DFT results

At the harmonic transition-state theory on r2SCAN+rVV10//rev-vdW-DF2 level, CH₂C(O)CHC(C)O(ads) → CH₂C(O)CHCO(ads) + C(ads) on Ru(0001) (remark: the same calculation in rev-vdW-DF2 missed its lab check on barriers) shows a log10 of the forward rate constant in s⁻¹ at 200 °C of 4.1, a log10 of the forward rate constant in s⁻¹ at 300 °C of 5.8, a log10 of the forward rate constant in s⁻¹ at 400 °C of 6.9 and a log₁₀(k_−1/s⁻¹), reverse step, per site with θ = 1 for each reacting adsorbate, T = 300 °C of 0.8. At the harmonic transition-state theory on optB88-vdW//rev-vdW-DF2 level, the reaction Ir(acac)3* → Ir(acac)2* + acac* on Si-terminated IrSi(011) (axes b < a < c) (acac: acetylacetonate) (remark: the same calculation in rev-vdW-DF2 missed its lab check on barriers; DFT didn't follow the whole path) shows a log10 of the forward rate constant in s⁻¹ at 200 °C of 0.0, a log10 of the forward rate constant in s⁻¹ at 300 °C of 2.2, a log10 of the forward rate constant in s⁻¹ at 400 °C of 3.9, a log₁₀(k_−1/s⁻¹), reverse step, per site with θ = 1 for each reacting adsorbate, T = 300 °C of -26.2 and a log₁₀ of the surface reaction probability per collision from the gas phase at 300 °C of -0.9.